First-principles data

Li3Y2AgSi4 (space group P-4m2, #115)
functional: DFT-r2SCAN
calculated band gap: 0.0 eV

BaCaSnS4 (space group I-4, #82)
functional: DFT-r2SCAN
hole mass in the heaviest direction: 2.14 mₑ
density-of-states mass of the holes: 1.42 mₑ
holes' distance to the next band at their edge: 0.26 eV
holes' least distance to the next band, among the states near their edge: 0.17 eV
ratio of the heavier carrier's mean mass to the lighter one's: 1.79
mean mass of the heavier carrier: 2.16 mₑ

LuBe5 (space group P6/mmm)
functional: DFT-r2SCAN
net magnetic moment: 0.0 μB/atom

BiZn2O2(PO4) (space group Pnma, #62)
functional: DFT-r2SCAN
volume: 12 Å³/atom

ThCd3 (space group P63/mmc, #194)
functional: phonons alone in r2SCAN, at 300 K
mean free path of electrons at 300 K in r2SCAN: 5.7 nm

Tl6TeS2 (space group P31m)
functional: HSE06, on the structure from r2SCAN+rVV10
electronic permittivity in HSE06: 12.56

K2InTaSe4 (space group I-42m, #121)
functional: r2SCAN+rVV10
net magnetic moment: 0.0 μB/atom

SrAg2Sb2 (space group C2/m, #12)
functional: DFT-PBEsol
net magnetic moment: 0.0 μB/atom

LiRhPtAl (space group F-43m, #216)
functional: DFT-PBEsol
formation energy: -0.8 eV/atom

HfS2I2 (space group C2/m, #12)
functional: r2SCAN+rVV10
density-of-states mass of the electrons: 3.05 mₑ
electron mass in the lightest direction: 1.27 mₑ
electron mass in the heaviest direction: 5.59 mₑ
electrons' distance to the next band at their edge: 1.04 eV
density-of-states mass of the holes: 5.43 mₑ
hole mass in the lightest direction: 1.73 mₑ

RbVMoO6 (space group Pnma, #62)
functional: DFT-r2SCAN
density: 3.98 g/cm³
energy above competing phases: 19 meV/atom
cohesive energy: 5.46 eV/atom

Ba(OH)F (space group Pmn21, #31)
functional: DFT-r2SCAN
largest coupling of a longitudinal thickness vibration: 0.9 %
largest longitudinal piezoelectric stress coefficient: 0.18 C/m²
largest transverse coefficient e31,f of a clamped film: 0.76 C/m²
hydrostatic piezoelectric coefficient: 1.1 pC/N

SrZn2 (space group Imma, #74)
functional: DFT-r2SCAN
density: 5.16 g/cm³
energy above competing phases: -19 meV/atom
states at Fermi level: 0.54 per eV per atom

NaNbI2Cl6 (space group P-1, #2)
functional: r2SCAN, of the electrons alone
refractive index: 2.104
birefringence: 0.471

Ba2DySbO6 (space group Fm-3m)
functional: DFT-PBEsol
formation energy: -2.8 eV/atom

Li2B4O7 (space group I41cd, #110)
functional: DD-r2SCANH
excess of the least direct gap over the band gap by DD-r2SCANH: 0.07 eV